Rb$_2$Np$_3$O$_8$(TeO$_3$)$_2$ in P$\bar{1}$
functional: r2SCAN+U
mean net atomic charge of Rb from Bader analysis: 0.90 e
mean net atomic charge of Np from Bader analysis: 2.90 e
mean net atomic charge of Te from Bader analysis: 2.38 e
mean net atomic charge of O from Bader analysis: -1.09 e

ScNbNi2Sn2 in Pmn21
functional: DFT-r2SCAN
mean net atomic charge of Sc from Bader analysis: 1.54 e
mean net atomic charge of Nb from Bader analysis: 1.17 e
mean net atomic charge of Ni from Bader analysis: -1.05 e
mean net atomic charge of Sn from Bader analysis: -0.30 e

PdAl2 in I4/mmm
functional: DFT-r2SCAN
mean net atomic charge of Pd from Bader analysis: -2.19 e
mean net atomic charge of Al from Bader analysis: 1.10 e

Ba2Zn3Ga5 in P-4m2
functional: DFT-r2SCAN
mean net atomic charge of Ba from Bader analysis: 1.20 e
mean net atomic charge of Zn from Bader analysis: -0.27 e
mean net atomic charge of Ga from Bader analysis: -0.32 e

1T-SnSe2 in P-3m1
functional: r2SCAN+rVV10
mean net atomic charge of Sn from Bader analysis: 1.37 e
mean net atomic charge of Se from Bader analysis: -0.68 e

ScI$_2$ in P6$_3$mc
functional: r2SCAN+rVV10
mean net atomic charge of Sc from Bader analysis: 1.53 e
mean net atomic charge of I from Bader analysis: -0.77 e

Sr$_2$Pt$_3$AgSi$_4$ in P$\bar{4}$m2
functional: DFT-r2SCAN
mean net atomic charge of Sr from Bader analysis: 1.39 e
mean net atomic charge of Pt from Bader analysis: -1.60 e
mean net atomic charge of Ag from Bader analysis: -0.32 e
mean net atomic charge of Si from Bader analysis: 0.59 e

Ru$_6$GaAl$_5$ in Immm
functional: DFT-r2SCAN
mean net atomic charge of Ru from Bader analysis: -1.80 e
mean net atomic charge of Ga from Bader analysis: 0.47 e
mean net atomic charge of Al from Bader analysis: 2.07 e

C$_{34}$H$_{28}$N$_4$ in C2/m
functional: r2SCAN+rVV10
mean net atomic charge of C from Bader analysis: 0.11 e
mean net atomic charge of H from Bader analysis: 0.04 e
mean net atomic charge of N from Bader analysis: -1.22 e

Ni$_{21}$In$_2$P$_6$ in Fm$\bar{3}$m
functional: DFT-r2SCAN
mean net atomic charge of Ni from Bader analysis: 0.05 e
mean net atomic charge of In from Bader analysis: 0.66 e
mean net atomic charge of P from Bader analysis: -0.39 e

LaMgPt$_2$Ga in I$\bar{4}$m2
functional: DFT-r2SCAN
mean net atomic charge of La from Bader analysis: 1.66 e
mean net atomic charge of Mg from Bader analysis: 1.57 e
mean net atomic charge of Pt from Bader analysis: -1.73 e
mean net atomic charge of Ga from Bader analysis: 0.22 e

SrPt$_3$Ge in P4/nmm
functional: DFT-r2SCAN
mean net atomic charge of Sr from Bader analysis: 1.44 e
mean net atomic charge of Pt from Bader analysis: -0.63 e
mean net atomic charge of Ge from Bader analysis: 0.44 e